DFT results

With PBE0-D3(BJ)//ωB97X-D3(BJ), we obtain for the gas-phase abstraction Ru(C2H5)Cp(CO)2 + O → Ru(C2H4)Cp(CO)2 + OH (remark: the same calculation in ωB97M-V missed its lab check on activation energies) a transition-state enthalpy relative to the separated reactants at 298 K for the triplet pathway of -14.7 kJ/mol.